Calculated properties

| compound | system | functional | remark | result |
|---|---|---|---|---|
| amorphous SiO₂ with 4.1×10¹⁴ OH/cm² | tetrakis(dimethylamido)hafnium adsorbed on a full inhibitor layer of methanesulfonic acid (bound by MeSO3H + OH* → CH3SO3* + H2O; 3.4 per nm²), 1.45 nm² cell | transition-state theory on optB88-vdW//r2SCAN+rVV10 | not checked against measurements; one patch of a glass that a learned potential made; the adsorbed precursor has a lower state, perhaps behind a barrier; the slab has a lower form; with estimated vibrations | 150 °C rate constant for desorption as the intact molecule, as log10(k/s⁻¹) 10.3; 250 °C rate constant for desorption as the intact molecule, as log10(k/s⁻¹) 12.5 |
| bare W(110) | bis(tert-butylimido)bis(dimethylamido)molybdenum adsorbed on a full inhibitor layer of ethanol (bound by EtOH → C2H5O* + ½ H2; 6.7 per nm²), less one molecule per cell,, 1.48 nm² cell | transition-state theory on rev-vdW-DF2//r2SCAN+rVV10 | not checked against measurements; the reference layer relaxed to a lower form; with estimated vibrations | 150 °C rate constant for desorption as the intact molecule, as log10(k/s⁻¹) 12.7 |